Simulation summary

1. Sn_W in a-Ni55W45, mean of the per-site values: RPBE on r²SCAN geometries (remark: the same calculation in r2SCAN missed its lab check; a learned potential made the glass; only 1 site gave a value; sites were chosen for an easy hop of the host's atom) E_a(vacancy hop) − E_a(W self-hop), from barrier difference minus vacancy binding -1.37 eV
2. Re on W's site in amorphous W36Si14N50, mean over sites: r2SCAN meta-GGA (remark: not checked against measurements; a learned potential made the glass; some hops don't start from their lowest state; the electronic state varies in some hops; sites were chosen for an easy hop of the host's atom) E_a(vacancy hop) − E_a(W self-hop), from barrier difference minus vacancy binding 0.41 eV